DFT results

amorphous Si₃N₄ with areal densities of 4.3 × 10¹⁴ NH₂/cm² and 4.3 × 10¹⁴ NH/cm², surface Si atom (bonded to 3 N, and to F of the adsorbate; 2.3 Å below the adsorbate-free surface's top heavy atom) beside reacted SiF4 (split into F3Si (on N) and F (on Si)), adsorbed at a surface density of 0.86 × 10¹⁴ per cm² by r2SCAN+rVV10 (remark: one small patch, and a learned potential made the glass; the surface is metastable, as it has a lower form; other products may be lower) -> minimum bond distance r_min(Si–N) 1.69 Å, largest bond length d(Si–N) 1.71 Å, silicon–fluorine bond distance to the adsorbate 1.62 Å